Simulation summary

formula	symmetry	method	remark	top zone-centre optical mode [1/cm]
ZnCN₂	R3̄m	PET-MAD-S 1.6 (machine-learned potential)	without LO-TO splitting	2011